{"compound": "MgPdAuZn", "system": "(110) film, thickness of about 13 Å, with substitution of the outermost Au by Ag", "method": "DFT (PBEsol)", "work function [eV]": 4.34}
{"compound": "orthorhombic Ta5VRhNi", "space_group": "Pmm2, orthorhombic", "method": "DFT (r2SCAN)", "mean distance from Ta to its 14 nearest neighbours [Å]": 2.931}
{"compound": "monoclinic Pd8AuZn2", "space_group": "C2/m, monoclinic", "system": "(100) slab, 13.1 Å thick layer", "method": "HISS", "theoretical band gap [eV]": 0.00}
{"compound": "rhombohedral ordered Sn2.5Si0.5N4", "space_group": "R-3m, rhombohedral", "method": "PET-OMAD-S+D3(BJ) (machine-learned potential)", "energy of formation [eV/atom]": -0.21}
{"compound": "monoclinic ordered PtSe1.5Te0.5", "space_group": "P2/m, monoclinic", "method": "SCAN+rVV10", "density of states within about 0.4 eV of the Fermi level [states/eV per atom]": 0.250}
{"compound": "tetragonal Hf3Mn2Pd", "space_group": "P4/mmm, tetragonal", "system": "(110) slab, 9.0 Å thick layer", "method": "AM05", "remark": "doubtful: the result may owe much to the strain of another method's geometry", "largest spin moment on one atom [μB]": 2.507}
{"compound": "tetragonal Ta4MoCr", "space_group": "P4/mmm, tetragonal", "system": "(110) slab, 4.5 Å thick layer", "method": "DFT (PBEsol)", "theoretical band gap [eV]": 0.00}
{"compound": "trigonal ZrSn2S2Se4", "space_group": "P3m1, trigonal", "system": "Pb on the Sn site (next to 3 S and 3 Se), 1 out of 8", "method": "r2SCAN+D3(BJ)", "substitution energy [eV]": 1.16}
{"compound": "tetragonal Ti2RuAu", "space_group": "P4/mmm, tetragonal", "system": "(110) slab, 8.6 Å thick layer", "method": "PET-OMat-S (machine-learned potential)", "surface energy [J/m2]": 1.62}
{"compound": "monoclinic BiSb3Te6", "space_group": "P21/m, monoclinic", "method": "DFT (r2SCAN)", "remark": "doubtful: it includes the strain energy of another functional's geometry", "energy of formation [eV/atom]": -0.12}
{"compound": "tetragonal CaMgAu2", "space_group": "P4/mmm, tetragonal", "system": "neutral Mg-on-Ca antisite, supercell of 32 atoms", "method": "DFT (r2SCAN)", "density of states within about 0.4 eV of the Fermi level [states/eV per atom]": 0.367}
{"compound": "tetragonal ordered Ta0.5Nb0.5Co3", "space_group": "P4/mmm, tetragonal", "method": "DFT (r2SCAN)", "volume [Å³/atom]": 11.7}